Computed values

We ran r2SCAN+rVV10 on the band of the bend of SiH bonded to three Si (2 modes per cell) at the reacting site after the step Si-H* + HfI4 → Si-HfI3* + HI on H/Si(100)-(2×1) at 1 ML coverage (one H on each dimerized Si) (cell covering 1.2 square nanometres) (remark: the product may have lower forms) and found that its harmonic wavenumber of the band's lowest mode is 607 cm-1 and its harmonic wavenumber of the band's highest mode is 617 cm-1.

When the band of the symmetric C-H stretch of CH3 bonded to Si (2 modes per cell) at the reacting site after the step O-H* + O-SiMe2(NMe2)* → (O)2SiMe2* + HNMe2 (earlier: SiMe2(NMe2)2 binds at O-H and loses NMe2 as HNMe2) on amorphous SiO₂ with a surface OH density of 4.1 nm⁻² (cell covering 1.5 square nanometres) is calculated with r2SCAN+rVV10 (remark: such values missed their lab check in r2SCAN+rVV10; one small patch, and a learned potential made the glass; the product may have lower forms), the harmonic wavenumber of the band's lowest mode is 3017 cm-1 and the harmonic wavenumber of the band's highest mode is 3024 cm-1.